First-principles data

C hopping along Si³⁺-O-Si⁴⁺ at a Si(110)/SiO2 interface, model C (across 13: Si-O-Si 136°) at +3.2% strain
functional: PET-MAD (a learned potential)
formation energy with the atom's chemical potential taken in crystalline Si: 3.66 eV
ΔE of the hop: -0.0231 eV

Σ5 CSL boundary in Mo with a (310) boundary plane
functional: r2SCAN (VASP, on a learned potential's structure, cutoff ev: 450, mesh ang: 45, semicore: True)
γGB: 1.85 J m-2

substitutional As on the Ge site coordinated by 6 Ti and 1 Ge (site 8) in an amorphous Ti0.50(Si,Ge)0.50 contact layer on Si0.5Ge0.5 (sample 9)
functional: r2SCAN (VASP, relaxed)
dopant segregation energy referenced to the bulk: -1.45 eV
electron Schottky barrier shift ΔφBn: 0.047 eV
volume change on adding the dopant: 2.88 Å^3

oxygen on the (111) face of platinum subjected to +2% strain
functional: r2SCAN (our DFT code, four layers)
O adsorption energy at 1/4 ML coverage: -1.44 eV
E_ads(O) from 1/4 to 1/2 ML: -0.972 eV
incremental adsorption energy of O from 1/2 to 1 ML coverage: 0.146 eV
ν⊥(O) at 1/4 ML: 440 cm-1

chemisorbed oxygen on Rh(111) dosed at 300 K with 100 L of O2
functional: kinetic Monte Carlo on the mean of r2SCAN and BEEF-vdW
oxygen coverage: 0.46 ML

a-Ti0.50Ge0.50/Ge (contact sample 2, dopant: As_Ge, plane 3, site 1, NN: 4 Ge)
functional: r2SCAN (VASP, unrelaxed)
dopant segregation energy referenced to the bulk: -0.412 eV
electron Schottky barrier shift ΔφBn: -0.516 eV

oxygen on a monolayer of Re on Ru(0001)
functional: r2SCAN (our DFT code, four layers)
O adsorption energy at 1/4 ML coverage: -3.58 eV
E_ads(O) from 1/4 to 1/2 ML: -3.50 eV
incremental adsorption energy of O from 1/2 to 1 ML coverage: -3.22 eV
Δφ(θ = 1/4 ML): -0.08 eV

Ga at film void site 2 (neighbors Ti ×1, Ge ×5) in a-Ti0.50Ge0.50/Ge contact stack sample #1
functional: PET-MAD (a learned potential, unrelaxed)
dopant segregation energy referenced to the bulk: 1.34 eV

O/Al/Pt/Al(111) at -4.9% strain
functional: PET-MAD (a learned potential)
O adsorption energy at 1/4 ML coverage: -5.24 eV
E_ads(O) from 1/4 to 1/2 ML: -5.69 eV
incremental adsorption energy of O from 1/2 to 1 ML coverage: -6.19 eV
ν⊥(O) at 1/4 ML: 470 cm-1

Σ11(113) iridium grain boundary with hydrogen occupying interstice 2 and chlorine replacing the host atom at the tight site
functional: PET-MAD (a learned potential)
mean segregation energy ΔE_seg per point defect: -0.693 eV
γGB: -1.35 J m-2
excess free volume: 1.62 Å

rhodium Σ11(113) boundary hosting silicon in interstitial void no. 1
functional: r2SCAN (our DFT code, on a learned potential's structure, grain ang: 15, mesh ang: 32, relaxed ang: 10)
mean segregation energy ΔE_seg per point defect: -0.341 eV
γGB: 0.0606 J m-2

a-Ti0.50Si0.50/Si (contact sample 10, dopant: In_Si, plane 2, site 2, NN: 4 Si)
functional: r2SCAN (VASP, relaxed)
dopant segregation energy referenced to the bulk: -0.807 eV
electron Schottky barrier shift ΔφBn: 0.261 eV
volume change on adding the dopant: 6.29 Å^3

(10-13) grain boundary in Ru with interstitial O at site 1
functional: r2SCAN
mean segregation energy ΔE_seg per point defect: -1.30 eV
γGB: -0.144 J m-2
excess free volume: 0.447 Å
resistance-area product: 0.5882 fΩ m²

Si hopping along Si⁰-Si³⁺-O at a Si(110)/SiO2 interface, model G (entry 7: Si-Si 2.42 Å, Si-O-Si 128°) at -3.0% strain
functional: HSE06
formation energy with the atom's chemical potential taken in crystalline Si: 3.13 eV
ΔE of the hop: 0.0245 eV
migration barrier Em: 1.68 eV

Σ5(210) Rh GB with B_i at site 1
functional: LDA (VASP, on a learned potential's structure)
mean segregation energy ΔE_seg per point defect: -1.39 eV
γGB: 0.297 J m-2

a (10-15) grain boundary in Ru with C in hole 1 and O in hole 2 and C for its tight atom
functional: r2SCAN (our DFT code, on a learned potential's structure, mesh ang: 32)
mean segregation energy ΔE_seg per point defect: -1.41 eV
γGB: -0.0935 J m-2

a Σ13(510) grain boundary in Mo with C in hole 1 and S in hole 2
functional: PET-MAD (a learned potential)
mean segregation energy ΔE_seg per point defect: -1.88 eV
γGB: -0.695 J m-2
excess free volume: 0.813 Å

Σ5(210) Co GB with B_i at site 1
functional: r2SCAN
mean segregation energy ΔE_seg per point defect: -2.22 eV
γGB: -1.15 J m-2
excess free volume: 0.422 Å
resistance-area product: 0.6182 fΩ m²

P hopping along Si³⁺-O-Ge(for Si⁴⁺) at a Si(001)/SiO2 interface, model A (across 28: Si-O-Si 167°)
functional: r2SCAN (CP2K, relaxed, mesh: 1)
formation energy with the atom's chemical potential taken in crystalline Si: 4.08 eV
migration barrier Em: 0.393 eV

insertion of SiF2 into the Cl3Si–AsH2 bond
functional: HSE06 (Psi4)
binding energy Eb of the complex: 4.78 kJ/mol
ΔE‡_ins: 79.95 kJ/mol
product energy relative to separated reactants: -124.37 kJ/mol

Ga for Si in the film (site 12, with 7 Ti and 2 Si as neighbours) at a contact of amorphous Ti0.50Si0.50 on Si, sample 15
functional: PET-MAD (a learned potential, unrelaxed)
dopant segregation energy referenced to the bulk: -0.349 eV

Se_Si on the film side of the a-Ti0.62(Si,Ge)0.38/Si0.5Ge0.5 interface (sample 3, site 1, coordination: 4 Ti + 3 Ge)
functional: PET-MAD (a learned potential, unrelaxed)
dopant segregation energy referenced to the bulk: -1.69 eV

P for Si in plane 2 (site 2, with 1 Zr and 4 Si as neighbours) at a contact of amorphous Zr0.50Si0.50 on Si, sample 2
functional: r2SCAN (VASP, relaxed)
dopant segregation energy referenced to the bulk: -0.538 eV
electron Schottky barrier shift ΔφBn: -0.175 eV
volume change on adding the dopant: -3.03 Å^3

Ga hopping along Si³⁺-Si³⁺-S(for O) at a Si(001)/SiO2 interface, model B (entry 1: Si-Si 2.26 Å, Si-O-Si 123°)
functional: PET-MAD (a learned potential)
ΔE of the hop: -0.598 eV
migration barrier Em: 0.349 eV

O2 on Cu(111), with oxygen at 1/4 ML
functional: PET-MAD (a learned potential)
activation barrier for dissociation of O2: 0.00 eV
ΔE for dissociative adsorption of O2: -2.24 eV

B-doped a-Ti0.50(Si,Ge)0.50/Si0.5Ge0.5 contact sample 14 (dopant on Si site 1, plane 4, coordination: 2 Ge + 2 Si)
functional: a tunnelling model on r2SCAN (VASP, relaxed)
log₁₀ of the contact resistance-area product in Ω·cm²: -9.41

antimony incorporated interstitially in an amorphous Ti0.62(Si,Ge)0.38 film contacting Si0.5Ge0.5 (site 3 of sample 1, with 3 titanium, 3 germanium and 3 silicon neighbors)
functional: r2SCAN (VASP, relaxed)
dopant segregation energy referenced to the bulk: -0.581 eV
electron Schottky barrier shift ΔφBn: -0.0871 eV
volume change on adding the dopant: 12.5 Å^3

a Σ5(210) grain boundary in Cu with S in hole 1 and S for its tight atom
functional: PET-MAD (a learned potential)
mean segregation energy ΔE_seg per point defect: -0.544 eV
γGB: -0.249 J m-2
excess free volume: 2.42 Å

amorphous Ti0.62Si0.38 contact on Si (sample 2) with Sn in place of the Si atom at site 11 in the film (adjacent to 6 Ti and 2 Si)
functional: PET-MAD (a learned potential, unrelaxed)
dopant segregation energy referenced to the bulk: 0.778 eV

Ru(20-23) GB with one S_Ru at the expanded site and another at the compressed site
functional: PET-MAD (a learned potential)
mean segregation energy ΔE_seg per point defect: -1.17 eV
γGB: 0.277 J m-2
excess free volume: 1.04 Å

Ge jump along Si(0)-Si(+1)-O (entry 10, Si-Si distance 2.35 Å, Si-O-Si angle 135°) in model A of the Si(110)-SiO2 interface strained by +4.2%
functional: HSE06 (VASP, on relaxed structures)
ΔE of the hop: 0.290 eV
migration barrier Em: 1.32 eV

Σ7 (123) boundary in tungsten with oxygen replacing the host atom at its largest-volume site
functional: LDA (VASP, on a learned potential's structure)
mean segregation energy ΔE_seg per point defect: -3.47 eV